| crystal | space group | case | functional | remark | electron affinity [eV] |
|---|---|---|---|---|---|
| YTlGeBr₆ | P312, no. 149 | (112̄0) slab, film thickness 10.8 Å | mBEEF | - | 3.33 |
| ordered Ba₀.₅Sr₀.₅Te | R3m, no. 160 | (112̄0) slab, film thickness 4.7 Å | HSE06 | - | 2.15 |
| CdHgZnS₃ | P2₁, no. 4 | (100) slab, film thickness 6.0 Å | HSE06 | - | 3.63 |
| TlFeBr₃ | Pnma, no. 62 | (001) slab, film thickness 22.6 Å | optPBE-vdW | - | 4.55 |
| B₂PAs | I4̄2d, no. 122 | (110) slab, film thickness 9.8 Å | r2SCAN | - | 4.86 |
| ordered LaAs₀.₅Sb₀.₅ | P6₃/mmc, no. 194 | (112̄0) slab, film thickness 11.0 Å | r2SCAN | - | 3.47 |
| SrNiF₄ | - | thin (010)-oriented layer, ~7 Å thick, indexed on the ordered crystal's axes, outermost F replaced by H | HSE12s | - | 1.80 |
| HgSnS | P2₁/m, no. 11 | (010) slab, film thickness 6.0 Å | HSE06 | doubtful | 3.84 |